Simulation summary

DFT-r2SCAN run on La-for-Ru substitution in amorphous Ru72B28, unweighted average over sites (remark: a learned potential made the glass) finished: net Bader charge of La = 1.21 e, V_Bader(La) = 16.9 Å^3, atomic magnetic moment of La = 0 Bohr magnetons, shortest interatomic distance from La = 2.69 Å
DFT-r2SCAN run on IrO2 [P42/mnm], La migration by the vacancy mechanism, on Ir's site, paired with a vacancy of Ir (remark: a structure wasn't relaxed in its final electronic state) finished: Q_Bader(La), lowest-energy state = 2.18 e, magnetic moment of the lanthanum atom in the minimum-energy configuration = 0.03 Bohr magnetons, relaxation volume in the lowest-energy state = 8.2 Å^3, d_min(La-O) in the lowest-energy configuration = 2.18 Å
DFT-r2SCAN run on an extra La atom in amorphous Ta4N, relaxed from the largest voids, mean over sites (remark: a learned potential made the glass) finished: Q_B(La) at the TS of the lowest-E_a hop = 0.67 e, atomic volume of La from Bader analysis, saddle point of the easiest hop = 21.5 Å^3, on-site magnetic moment of lanthanum at the saddle point of the lowest-activation-energy hop = 0 Bohr magnetons, distance from La to its nearest atom at the easiest hop's saddle = 2.55 Å
DFT-r2SCAN run on hexagonal La2O3 [P-3m1], Zr on La's site next to a vacancy of O, charge +1, on the O site with 6 La at 2.73 Å finished: Bader effective charge of an individual La atom at a distance of 4.2 Å from the defect center = 2.10 e, Bader effective charge of an individual O atom at a distance of 4.2 Å from the defect center = -1.37 e, Bader effective charge of an individual La atom at a distance of 4.3 Å from the defect center = 1.97 e, Bader effective charge of an individual O atom at a distance of 4.3 Å from the defect center = -1.38 e, Bader effective charge of an individual La atom at a distance of 4.9 Å from the defect center = 2.09 e
DFT-r2SCAN run on intermetallic ScAl [Pm-3m, cubic], La diffusion by exchange with a vacancy, initial configuration La on Al site plus V(Al), ground-state pair has La shifted to the Sc site finished: QTAIM (Bader) net atomic charge of La at the saddle point = 0.55 e, La magnetic moment at the saddle point = 0 Bohr magnetons, defect relaxation volume in the saddle-point configuration = 34.4 Å^3, shortest La–Al separation in the transition-state geometry = 2.86 Å, shortest La–Sc separation in the transition-state geometry = 2.87 Å
DFT-r2SCAN run on La on Ru's site in amorphous Ru50Ti50, mean over sites (remark: a learned potential made the glass) finished: net Bader charge of La = 0.62 e, V_Bader(La) = 20.2 Å^3, atomic magnetic moment of La = 0 Bohr magnetons, shortest interatomic distance from La = 2.64 Å
DFT-r2SCAN run on added La atom in a-Ta50C25N25, atom relaxed after insertion at the largest voids, unweighted mean over sites (remark: a learned potential made the glass) finished: Q_B(La) at the TS of the lowest-E_a hop = 1.34 e, atomic volume of La from Bader analysis, saddle point of the easiest hop = 18.7 Å^3, on-site magnetic moment of lanthanum at the saddle point of the lowest-activation-energy hop = 0 Bohr magnetons, distance from La to its nearest atom at the easiest hop's saddle = 2.34 Å
DFT-r2SCAN run on rhombohedral lanthanum aluminum oxide [R-3c, rhombohedral], N_O-Vac_O pair, charge state +1 finished: Bader effective charge of an individual La atom at a distance of 3.6 Å from the defect center = 2.12 e, Bader effective charge of an individual O atom at a distance of 3.8 Å from the defect center = -1.57 e, Bader effective charge of an individual O atom at a distance of 4.9 Å from the defect center = -1.58 e